VNbO₄ (100) [Cmm2, #35], 13.1 Å slab / DFT-HSE06 / electron work function: 5.0 eV
PbFCl-type calcium hydride chloride [P4/nmm, #129] / DFT-r2SCAN / length of lattice vector a: 3.808 angstrom / cell length c: 6.904 angstrom [measured: a = 3.851, c = 6.861 Å (PbFCl type)]